DFT results

| crystal | symmetry | case | theory | averaged surface energy E_surf [J m-2] | average tensile surface stress (τ11 + τ22)/2 [N/m] |
|---|---|---|---|---|---|
| (100) tetragonal Ba2Ag4In3Sn surface | P-4m2, No. 115 | BaAg2In2 termination above BaAg2InSn and, on the other side, BaAg2InSn termination above BaAg2In2 | r²SCAN | 0.69 | 0.8 |
| triclinic AgBiFe2O6(O2) | P1, No. 1 | (111) surface plane, half a plane of O termination above O and, on the other side, O termination above half a plane of O and FeO | r²SCAN | 0.62 | 1.0 |
| (10-11) hexagonal BaNbS3 surface | P63/mmc, No. 194 | half a plane of S termination above Nb and, on the other side, half a plane of S termination above BaS | r²SCAN | 0.49 | 0.6 |
| (001) orthorhombic lead(II) zirconate surface | - | Pb2O2 termination above O and, on the other side, O termination above O and 2 Zr | r²SCAN | 0.84 | 1.2 |